DFT results

1. Os2Al3 (I4/mmm), (103) surface, ending in Al over Os: r2SCAN work function 4.6 eV
2. YFeSi2 (P21/m), (10-1) surface, ending in Y over Fe: r2SCAN work function 2.9 eV
3. Nb3S5 (niobium sulfide) (P1), (1 -1 3) face, top layer 3 S (out of 5 S), then 5 Nb: r2SCAN work function 5.4 eV
4. intermetallic ThAl3 (P6_3/mmc), (0001) face, top layer ThAl3, then ThAl3: r2SCAN work function 3.8 eV